DFT results

Task: estimate the r²SCAN result for Sr$_{2}$Ca$_{9}$O$_{11}$ (strontium calcium oxide) (P$\bar{1}$, No. 2).
Answer: mass density 3.73 g cm⁻³, decomposition energy (negative if stable) 20 meV/atom and crystal binding energy relative to isolated atoms 5.59 eV per atom

Task: estimate the PET-MAD result for B2 MgAu(110).
Answer: transition-state energy for NH$_{3}$ dissociation (MLIP energies and geometries) 0.39 eV, ΔE$_{ads}$ of undissociated NH$_{3}$ (relaxed and computed with an ML potential) -0.92 eV and NH$_{3}$ dissociation final-state energy E$_{FS}$ (adjacent fragments, ML potential energies and geometries) -0.93 eV